Simulation summary

Mg2PbSSe2 (space group Cmc21, orthorhombic); r2SCAN; density 4.326 g/cm³; mean distance to the nearest neighbour 2.529 Å; lattice constant a 12.75 Å; lattice constant b 8.045 Å; lattice constant c 6.675 Å; mean distance from the Pb site to its 4 nearest neighbours 2.934 Å
Ag2Sc (space group I4/mmm, tetragonal); PBEsol; density 8.014 g/cm³; mean distance to the nearest neighbour 2.878 Å; lattice constant a 3.503 Å; lattice constant c 8.805 Å; mean distance from the Ag site to its 14 nearest neighbours 3.065 Å [observed: a = 3.519, c = 8.992 Å (MoSi2 type)]
CSb4Zr4 (space group I4/mmm, tetragonal); PBEsol; density 5.335 g/cm³; mean distance to the nearest neighbour 2.635 Å; lattice constant a 4.555 Å; lattice constant c 25.92 Å; mean distance from the Sb site to its first shell of neighbours 2.918 Å
Ga3Al3NP5 (space group Pmm2); PBE; density 3.317 g/cm³; mean distance to the nearest neighbour 2.301 Å; lattice constant a 3.793 Å; lattice constant b 3.793 Å; lattice constant c 15.97 Å; mean distance from the P site to its 4 nearest neighbours 2.359 Å
In5P2Sb3 (space group I-4m2); PBE; density 5.162 g/cm³; mean distance to the nearest neighbour 2.722 Å; lattice constant a 4.498 Å; lattice constant c 31.84 Å; mean distance from the P site to its 4 nearest neighbours 2.650 Å
HfSnS4 (space group Cm); r2SCAN; density 4.556 g/cm³; mean distance to the nearest neighbour 2.451 Å; lattice constant a 15.48 Å; lattice constant b 5.035 Å; lattice constant c 8.280 Å; β of the conventional cell 106.0 °
N2TaV (space group P3m1, trigonal); PBE; density 9.027 g/cm³; mean distance to the nearest neighbour 1.910 Å; lattice constant a 3.094 Å; lattice constant c 5.765 Å; mean distance from the V site to its 4 nearest neighbours 1.917 Å
ordered GaAs0.25Sb0.75 (space group Amm2, orthorhombic), Amm2 ordering, 42% unlike pairs; r2SCAN; density 5.462 g/cm³; mean distance to the nearest neighbour 2.562 Å; lattice constant a 4.262 Å; lattice constant b 8.523 Å; lattice constant c 12.04 Å
CuAuSn8 (space group C222); r2SCAN; density 8.123 g/cm³; mean distance to the nearest neighbour 2.796 Å; lattice constant a 6.409 Å; lattice constant b 12.00 Å; lattice constant c 6.434 Å; mean distance from the Cu site to its 8 nearest neighbours 2.787 Å
CuSbTe2 (space group R-3m, rhombohedral); r2SCAN; density 7.136 g/cm³; mean distance to the nearest neighbour 2.889 Å; lattice constant a 4.171 Å; lattice constant c 20.41 Å; mean distance from the Sb site to its 6 nearest neighbours 3.083 Å
NiSe (space group Fm-3m, cubic), under biaxial strain of +1.5% in the (001) plane; PBEsol; density 7.592 g/cm³; mean distance to the nearest neighbour 2.433 Å; shortest distance from Se to its first shell of neighbours 2.433 Å; longest distance from Se to its first shell of neighbours 2.488 Å; strain normal to the (001) plane -0.739 % [observed: unstrained NiSe (phase not stated): density = 7.2 g/cm³ (300 K)]
α-cristobalite O2Si (space group P41212, tetragonal); PBEsol (remark: doubtful); density 2.275 g/cm³; lattice constant a 5.015 Å; lattice constant c 6.976 Å [observed: density = 2.26 g/cm³ (cristobalite, X-ray density, phase in fly ash sintered at 1200 C, X-ray diffraction), a = 4.97, c = 6.94 Å (low-cristobalite)]
CoPt3Si8 (space group Cmmm, orthorhombic); PBE; density 7.810 g/cm³; mean distance to the nearest neighbour 2.397 Å; lattice constant a 8.063 Å; lattice constant b 11.49 Å; lattice constant c 3.988 Å; mean distance from the Pt site to its 8 nearest neighbours 2.504 Å
GeSi2Ti3V3 (space group P-62m, hexagonal); PBEsol; density 5.469 g/cm³; mean distance to the nearest neighbour 2.510 Å; lattice constant a 6.664 Å; lattice constant c 3.357 Å; mean distance from the V site to its 12 nearest neighbours 2.760 Å
CuAlO2 (space group P4/mmm); PBE+D3(BJ); density 4.847 g/cm³; mean distance to the nearest neighbour 1.958 Å; lattice constant a 3.610 Å; lattice constant c 3.221 Å; mean distance from the Al site to its 4 nearest neighbours 1.805 Å [observed: CuAlO2 (delafossite, R-3m): density = 5.06 g/cm³]
NbSTe (space group F-43m); PBEsol; density 5.857 g/cm³; mean distance to the nearest neighbour 2.571 Å; lattice constant a 10.46 Å; mean distance from the Nb site to its 3 nearest neighbours 2.414 Å